| Formula | Space group | System | Method | Result |
|---|---|---|---|---|
| ordered ScTe₀.₅S₀.₅ | P6₃/mmc, #194 | - | HSE06 | min. optical phonon freq. at Γ (imag. as negative) 83.32 cm-1 |
| SrCa3O4 | Pm-3m | +3% biaxial strain in the (001) plane | PBEsol+D3(BJ) | min. optical phonon freq. at Γ (imag. as negative) 122.1 cm-1; average ε∞ 3.860; long-wavelength index of refraction (isotropic average) 1.965; Δn (ne − no) 0.010 |
| CsCl-type FeSi | - | (110) biaxial strain, ε = +2% | CHGNet 0.3.0 (machine-learned potential) | min. optical phonon freq. at Γ (imag. as negative) -78.49 cm-1 |
| Li₇Ni | Fm3̄m, #225 | - | SevenNet-l3i5 (machine-learned potential) | min. optical phonon freq. at Γ (imag. as negative) -48.51 cm-1 |